r2SCAN+rVV10 predicts that Ba3AsP2 (space group P-62m, hexagonal) has a volume of 34.0 Å³ per atom.